First-principles data

Within HSEsol, a neutral Zn vacancy (site 1 of 4) in ZrTi3Zn8 (space group P3m1) (36-atom cell) is found to have an electronic density of states near the Fermi level (within about 0.4 eV) of 0.366 states/eV per atom, a spin polarization near the Fermi level of -5.78 %, a net magnetic moment of the simulation cell (spin only) of 17.84 Bohr magnetons and a largest atomic spin magnetic moment of 1.486 Bohr magnetons.

A neutral Ba vacancy (site 1 of 2) in Ba3ScHf2O9 (space group P-3m1) (30-atom cell) was studied in r2SCAN+D3(BJ)-ATM+SOC, where its electronic density of states near the Fermi level (within about 0.4 eV) equals 0.792 states/eV per atom.

Within PBEsol, ordered Ta0.5Nb0.5Pt2 (space group Cmmm, No. 65) is found to have an electronic density of states near the Fermi level (within about 0.4 eV) of 0.436 states/eV per atom and an energy of mixing ΔE_mix (reference states: TaPt2 and NbPt2, both in space group I4/mmm) of -0.108 meV atom⁻¹.

LaIr2Zn2B (space group P4/mmm) was studied in LDA, where its electronic density of states near the Fermi level (within about 0.4 eV) equals 0.309 states/eV per atom.

Within HISS, the Y-Ta-Pd compound Y2TaPd9 (space group P4/mmm, No. 123) is found to have an electronic density of states near the Fermi level (within about 0.4 eV) of 0.118 states/eV per atom.

A Na dopant on a Zr site (15-fold site) in Zr3AlC (zirconium aluminum carbide) (space group Cmcm, No. 63) (1 out of 18) was studied in BEEF-vdW, where its electronic density of states near the Fermi level (within about 0.4 eV) equals 0.686 states/eV per atom.

A neutral Sr vacancy in SrMgPt2Si2 (space group P-3m1) (54-atom cell) was studied in PBEsol, where its electronic density of states near the Fermi level (within about 0.4 eV) equals 0.411 states/eV per atom.

Ti substituting for Sc in Sc4MoAl3 (space group I4/mmm) (25% Ti) was studied in HSE06, where its electronic density of states near the Fermi level (within about 0.4 eV) equals 0.358 states/eV per atom.

Within HSE12s, a neutral vacant Ru site in CeRu2P2 (cerium ruthenium phosphide) (space group I4/mmm, No. 139) (25-atom host supercell) is found to have an electronic density of states near the Fermi level (within about 0.4 eV) of 0.461 states/eV per atom.

A neutral Au vacancy (next to 2 Ag, 8 Au and 2 Zr) in ZrAu6Ag (space group C2/m) (32-atom cell) was studied in optPBE-vdW, where its electronic density of states near the Fermi level (within about 0.4 eV) equals 0.421 states/eV per atom.

Cd substituting for Mn in MnCo2Ge (space group Fm-3m) (25% Cd) was studied in rVV10, where its electronic density of states near the Fermi level (within about 0.4 eV) equals 0.471 states/eV per atom, its spin polarization near the Fermi level equals 49.92 %, its net magnetic moment of the simulation cell (spin only) equals 15.01 Bohr magnetons and its largest atomic spin magnetic moment equals 2.780 Bohr magnetons.

Hf6IrSb2 (hafnium iridium antimonide) (space group P31m, No. 157) was studied in r2SCAN+SOC, where its electronic density of states near the Fermi level (within about 0.4 eV) equals 0.570 states/eV per atom.